According to r²SCAN, an In atom (bonded to 5 O; 3.32 Å from the defect) at interstitial H (charge -1; as H on metal; nearest metals In at 1.8 Å, Zn at 2.7 Å, Zn at 2.7 Å, Ga at 2.9 Å and Ga at 3.3 Å) in a-InGaZnO4 at a low density of 5.24 g/cm³ (remark: such values missed their lab check, which had only other elements; a learned potential made the glass; usually not the lowest form at this charge) has a ¹¹⁵In quadrupolar coupling constant C_Q of -190 MHz and an EFG asymmetry parameter η of 0.84.